AgLiS [Cmcm] was studied in LDA, where its formation energy from the elements equals -0.7 eV atom⁻¹.

Within LDA, CdHg₃I₃Br₅ [Pmm2] is found to have a formation energy from the elements of -0.8 eV atom⁻¹.